Task: estimate the PBE result for Ba2NaReO6 (space group Fm-3m).
Answer: formation energy -2.3 eV per atom

Task: estimate the PBE result for Al2NP (space group P3m1, No. 156) ((0001) biaxial strain, ε = -3%).
Answer: energy relative to the unstrained cell 19.54 meV/atom and mean in-plane stress, positive in tension -7.272 GPa

Q: What does PBEsol give for Mg2AsI (space group R3m, No. 160) (under uniaxial strain of -3% in the [11-20] direction) (remark: without LO-TO splitting)?
A: The highest zone-center phonon is 346 cm⁻¹.

Task: estimate the r²SCAN result for CuF (space group P63mc).
Answer: density 6.045 g/cm³, mean distance to the nearest neighbour 1.910 Å, lattice constant a 2.788 Å, lattice constant c 6.737 Å and shortest distance from Cu to another atom 1.910 Å

Q: What does HSE06 give for Sr4Te3Se (space group Pm-3m, No. 221)?
A: The computed band gap is 2.6 eV.

Task: estimate the PBEsol result for intermetallic ZrTiCu2 (space group P4mm, No. 99) (+1% (001) biaxial strain, out-of-plane dimension fixed) (remark: doubtful).
Answer: magnetic moment 0.3 μB per atom

Task: estimate the revPBE+D3 result for indium gallium aluminum nitride (InGa3Al2N6) (space group P-4m2, No. 115) (remark: doubtful: it includes the strain energy of another functional's geometry).
Answer: formation energy -0.6 eV per atom

Q: What does PBE+D3(BJ) give for vanadium tin selenide (VSnSe4) (space group P-3m1, No. 164) (under uniaxial strain of +2% in the [11-20] direction)?
A: The magnetic moment is 0.2 μB per atom.

Q: What does WC give for Cd2SSe (space group R-3m)?
A: The formation energy is -0.6 eV per atom.

Q: What does rev-vdW-DF2 give for CdSnO2 (space group P4mm) (at 1 GPa) (remark: without LO-TO splitting)?
A: The highest zone-center phonon is 467 cm⁻¹.

Q: What does MS2 give for FeSrCO2 (space group P4/mmm, No. 123) (AFM, alternating (001) planes)?
A: The magnetic moment is 0.0 μB per atom.

Q: What does HSE06 give for H2NiO2 (space group P-3m1, No. 164)?
A: The computed band gap is 4.6 eV.
In the lab, it shows an optical gap of 3.7 eV (approximate, p-type, discharged electrode material, optical absorption).

Task: estimate the HSE06@PBE result for Hf5S3Se7 (space group Cm, No. 8).
Answer: computed band gap 1.2 eV

Task: estimate the r²SCAN result for silver orthovanadate (Ag3VO4) (space group C2/c, No. 15) (-2.25% (001) biaxial strain, out-of-plane dimension fixed).
Answer: lowest optical phonon at the zone centre (negative if imaginary) 41.05 cm⁻¹, mean electronic relative permittivity 6.073 and long-wavelength refractive index (mean over directions) 2.464

Task: estimate the optB86b-vdW result for Pt4GeSi (space group C2/m).
Answer: formation energy -0.5 eV per atom

Task: estimate the PBE result for hafnium tin sulfide (HfSnS4) (space group Pc, No. 7).
Answer: hole mass (harmonic mean over directions) 0.588 m_e